Simulation summary

crystal, symmetry, functional, result
trigonal CaY2Te3, P-3m1, r²SCAN+rVV10, unscreened free-electron (Drude) plasma energy 3.24 eV; lowest unscreened intraband plasma energy over electric-field directions 1.54 eV; lowest bulk plasmon energy 1.88 eV; extent of the optically clear region above the plasmon energy 0.00 eV; −ε′/ε″ (633 nm) 0.26; solar-weighted absorptance of an optically thick sample 55 %
orthorhombic Sr2Pd4Zn5, Fmmm, DFT (r2SCAN), unscreened free-electron (Drude) plasma energy 3.86 eV; lowest unscreened intraband plasma energy over electric-field directions 2.74 eV; lowest bulk plasmon energy 7.00 eV; −ε′/ε″ (633 nm) 0.92; solar-weighted absorptance of an optically thick sample 35 %; visible light transmission (VLT) through a 10 nm film 40 %